crystal, case, method, remark, ⁷¹Ga NMR quadrupolar coupling parameter C_Q [MHz]
low-density non-crystalline InGaZnO4 (mass density 5.24 g/cm³), "Ga atom (bonded to 4 O; 3.26 Å from the defect) at interstitial H (charge -1; as a hydroxyl; nearest metals Ga at 2.6 Å, In at 2.7 Å, In at 2.7 Å, In at 2.9 Å and Zn at 3.0 Å)", HSE06 on r2SCAN geometries, "such values missed their lab check; a learned potential made the glass; metals trap two of the electrons, and in HSE06 such forms are almost never as stable as charge +1; includes a lasting rearrangement of the glass", 13.8